First-principles data

Ni3Pd3Cd2 in P-6m2, 1 + 1 superlattice; MACE-MPA-0 (machine-learned potential); ΔHf: 0.0 eV/atom
PdNiSc2 in P4/mmm, #123, superlattice period 3 + 3; SevenNet-l3i5 (machine-learned potential); ΔHf: -0.7 eV/atom
RuCoFe4Cr2 in P-4m2, #115, superlattice period 1 + 1; GGA-PBEsol (remark: doubtful); ΔHf: 0.1 eV/atom
Sn2Rh in Cmce, #64; r²SCAN; ΔHf: -0.4 eV/atom
CsRbCd2SbBi in Pma2, #28, superlattice period 2 + 2; OFR2 (remark: doubtful: it includes the strain energy of another functional's geometry); ΔHf: -0.4 eV/atom
V2Ru4ZnSi in P4/nmm, 2 + 2 superlattice; AM05 (remark: doubtful: it includes the strain energy of another functional's geometry); ΔHf: -0.5 eV/atom
silver difluoride in Immm, #71; rev-vdW-DF2; ΔHf: -1.1 eV/atom; vs measured: AgF2 (Pbca): formation enthalpy -360 kJ/mol (298 K)
Cu2Ni2Sr2SiGe in P3m1, #156, superlattice period 2 + 2; GGA-PBEsol; ΔHf: -0.4 eV/atom